{"formula": "Ge dangling bond (Ge_3≡Ge•) with added F near the HfO2/Ge(001) interface", "case": "top interface HfO2/Ge(001), no. 1, 0.4 Å on the Ge side", "xc": "DFT (r2SCAN)", "remark": "one site in one model; the site was built around H, so may be tight; a lower structure may be missing; not checked against measurements", "ΔE_pass (molecular F2 reference, EF at Ge midgap, negative if exothermic) [eV]": -4.04, "passivation energy with HF, releasing 1/2 H2 (negative if exothermic, Fermi level at Ge midgap) [eV]": -1.22}
{"formula": "V_O + F near the interface of a-HfO2 on a-In3GaZn2O8", "case": "within non-crystalline HfO2, 0.8 Å from interface no. 1", "xc": "DFT (r2SCAN)", "remark": "one site in one model; the defect moves or rebonds away from this site; a lower structure may be missing; not checked against measurements", "ΔE_pass relative to F2 molecules, EF at mid-gap of a-In3GaZn2O8 (negative = exothermic) [eV]": -3.13, "reaction energy of passivation by HF with release of 1/2 H2, Fermi level at midgap of amorphous In3GaZn2O8 (negative = exothermic) [eV]": -0.31}
{"formula": "missing O atom with 2 F atoms added, near the boundary of amorphous HfO2 on amorphous In2O3", "case": "within non-crystalline HfO2, 0.0 Å from interface no. 1", "xc": "DFT (r2SCAN)", "remark": "one site in one model; a lower structure may be missing; includes a wider rearrangement of the stack; not checked against measurements", "ΔE_pass relative to F2 molecules, EF at mid-gap of a-In2O3 (negative = exothermic) [eV]": -6.28, "energy of the passivation reaction with 2 HF that releases H2 (negative = exothermic), EF at midgap of amorphous In2O3 [eV]": -0.65}
{"formula": "missing O atom with 2 F atoms added, near the boundary of amorphous HfO2 on amorphous SiO2", "case": "within non-crystalline HfO2, 1.2 Å from interface no. 1", "xc": "HISS", "remark": "one site in one model; a nearby site is lower; a lower state of another sort isn't counted; a lower structure may be missing; includes a wider rearrangement of the stack; not checked against measurements", "ΔE_pass relative to F2 molecules, EF at mid-gap of a-HfO2 (negative = exothermic) [eV]": -8.52, "energy of the passivation reaction with 2 HF that releases H2 (negative = exothermic), EF at midgap of amorphous HfO2 [eV]": -2.44}
{"formula": "a Ge dangling bond (backed by three Ge) with added F near the interface of Al2O3 on Ge(001)", "case": "0.3 Å into the Ge from interface 1, the upper (001) face of Ge against Al2O3", "xc": "DFT (r2SCAN)", "remark": "one site in one model; includes a wider rearrangement of the stack; the site was built around H, so may be tight; a lower structure may be missing; the passivant also bonds to other atoms; not checked against measurements", "ΔE_pass (molecular F2 reference, EF at Ge midgap, negative if exothermic) [eV]": -3.36, "passivation energy with HF, releasing 1/2 H2 (negative if exothermic, Fermi level at Ge midgap) [eV]": -0.54}
{"formula": "V_O + F near the interface of a-HfO2 on a-InGaZn4O7", "case": "within non-crystalline HfO2, 1.0 Å from interface no. 1", "xc": "HISS", "remark": "one site in one model; the defect moves or rebonds away from this site; a lower structure may be missing; not checked against measurements", "ΔE_pass relative to F2 molecules, EF at mid-gap of a-InGaZn4O7 (negative = exothermic) [eV]": -2.31, "reaction energy of passivation by HF with release of 1/2 H2, Fermi level at midgap of amorphous InGaZn4O7 (negative = exothermic) [eV]": 0.73}
{"formula": "O vacancy with added 2 F near the interface of SiO2 on the polar faces of 4H-SiC", "case": "0.9 Å into a-SiO2 from interface 1, SiO2/4H-SiC(0001) (Si face)", "xc": "HISS", "remark": "one site in one model; not checked against measurements", "passivation reaction energy Er w.r.t. F2 molecules, with the Fermi energy at the centre of the 4H-SiC band gap (negative values exothermic) [eV]": -8.20, "passivation reaction energy (negative if exothermic) from 2 HF, releasing H2 (Fermi level at mid-gap of 4H-SiC) [eV]": -2.12}
{"formula": "missing O atom with 2 F atoms added, near the boundary of amorphous Al2O3 on amorphous InGaZnO4", "case": "within non-crystalline Al2O3, 0.4 Å from interface no. 2", "xc": "hybrid DFT (HSE06)", "remark": "one site in one model; includes a wider rearrangement of the stack; an unsure charge correction; a lower structure may be missing; not checked against measurements", "ΔE_pass relative to F2 molecules, EF at mid-gap of a-InGaZnO4 (negative = exothermic) [eV]": -5.05, "energy of the passivation reaction with 2 HF that releases H2 (negative = exothermic), EF at midgap of amorphous InGaZnO4 [eV]": 0.76}
{"formula": "missing O atom with 2 F atoms added, near the boundary of amorphous Al2O3 on amorphous InGaZn4O7", "case": "within non-crystalline InGaZn4O7, 0.2 Å from interface no. 2", "xc": "hybrid DFT (HSE06)", "remark": "one site in one model; a lower structure may be missing; not checked against measurements", "ΔE_pass relative to F2 molecules, EF at mid-gap of a-InGaZn4O7 (negative = exothermic) [eV]": -5.97, "energy of the passivation reaction with 2 HF that releases H2 (negative = exothermic), EF at midgap of amorphous InGaZn4O7 [eV]": -0.16}
{"formula": "an O vacancy with added F near the interface of amorphous SiO2 on amorphous InGaZnO4", "case": "6.4 Å into the amorphous InGaZnO4 from interface 1", "xc": "DFT (r2SCAN)", "remark": "one site in one model; a nearby site is lower; a lower state of another sort isn't counted; a lower structure may be missing; not checked against measurements", "ΔE_pass relative to F2 molecules, EF at mid-gap of a-InGaZnO4 (negative = exothermic) [eV]": -3.92, "reaction energy of passivation by HF with release of 1/2 H2, Fermi level at midgap of amorphous InGaZnO4 (negative = exothermic) [eV]": -1.10}
{"formula": "an O vacancy with added F near the interface of La-doped HfO2/SiO2 on Si(001)", "case": "0.2 Å into the amorphous HfO2 from interface 2, the first interface of SiO2 with HfO2", "xc": "hybrid DFT (HSE06)", "remark": "one site in one model; includes a wider rearrangement of the stack; a lower structure may be missing; not checked against measurements", "ΔE_pass (molecular F2 reference, EF at Si midgap, negative if exothermic) [eV]": -3.75, "passivation energy with HF, releasing 1/2 H2 (negative if exothermic, Fermi level at Si midgap) [eV]": -0.84}
{"formula": "Ga dangling bond (backed by three N) with added F near the interface of SiO2 on the polar faces of GaN", "case": "SiO2/GaN interface 1, gallium-polar (0001) orientation of the GaN, 0.6 Å into the GaN", "xc": "hybrid DFT (HSE06)", "remark": "one site in one model; the site was built around H, so may be tight; a lower structure may be missing; not checked against measurements", "final-minus-initial energy of the passivation reaction, exchanging atoms with molecular F2, at EF = Ev + Eg/2 of GaN [eV]": -3.19, "passivation reaction energy (negative if exothermic) from HF, releasing 1/2 H2 (Fermi level at mid-gap of GaN) [eV]": -0.28}
{"formula": "Ga dangling bond (backed by two As and one O) with added F near the interface of Al2O3 on cation-terminated In0.5Ga0.5As(001)", "case": "d = 0.4 Å into In0.5Ga0.5As, measured from interface 1 (Al2O3 on the upper, cation-terminated (001) face of In0.5Ga0.5As)", "xc": "HISS", "remark": "one site in one model; the site was built around H, so may be tight; a lower structure may be missing; not checked against measurements", "final-minus-initial energy of the passivation reaction, exchanging atoms with molecular F2, at EF = Ev + Eg/2 of In0.5Ga0.5As [eV]": -4.14, "passivation reaction energy (negative if exothermic) from HF, releasing 1/2 H2 (Fermi level at mid-gap of In0.5Ga0.5As) [eV]": -1.10}
{"formula": "O vacancy with added F near the interface of amorphous HfO2 on monolayer WSe2", "case": "within non-crystalline HfO2, 2.0 Å from interface no. 1", "xc": "HSE06+D3(BJ)", "remark": "one site in one model; the defect moves or rebonds away from this site; includes a wider rearrangement of the stack; a lower structure may be missing; not checked against measurements", "passivation reaction energy (negative if exothermic) exchanging atoms with F2 molecules (Fermi level at mid-gap of monolayer WSe2) [eV]": -5.61, "passivation reaction energy (negative if exothermic) from HF, releasing 1/2 H2 (Fermi level at mid-gap of monolayer WSe2) [eV]": -2.71}
{"formula": "missing O atom with 2 F atoms added, near the boundary of amorphous Al2O3 on amorphous SiO2", "case": "within non-crystalline Al2O3, 0.6 Å from interface no. 1", "xc": "hybrid DFT (HSE06)", "remark": "one site in one model; not checked against measurements", "ΔE_pass relative to F2 molecules, EF at mid-gap of a-Al2O3 (negative = exothermic) [eV]": -8.75, "energy of the passivation reaction with 2 HF that releases H2 (negative = exothermic), EF at midgap of amorphous Al2O3 [eV]": -2.94}
{"formula": "a Si dangling bond (backed by two Si and one O) with added F near the interface of Al2O3 on Si(001)", "case": "0.6 Å into the Si from interface 2, the lower (001) face of Si against Al2O3", "xc": "DFT (r2SCAN)", "remark": "one site in one model; the site was built around H, so may be tight; a lower structure may be missing; not checked against measurements", "ΔE_pass (molecular F2 reference, EF at Si midgap, negative if exothermic) [eV]": -5.22, "passivation energy with HF, releasing 1/2 H2 (negative if exothermic, Fermi level at Si midgap) [eV]": -2.40}
{"formula": "V_O + F near the interface of a-HfO2 on a-InGa3Zn2O8", "case": "within non-crystalline InGa3Zn2O8, 0.7 Å from interface no. 1", "xc": "DFT (r2SCAN)", "remark": "one site in one model; a nearby site is lower; a lower state of another sort isn't counted; a lower structure may be missing; not checked against measurements", "ΔE_pass relative to F2 molecules, EF at mid-gap of a-InGa3Zn2O8 (negative = exothermic) [eV]": -2.84, "reaction energy of passivation by HF with release of 1/2 H2, Fermi level at midgap of amorphous InGa3Zn2O8 (negative = exothermic) [eV]": -0.02}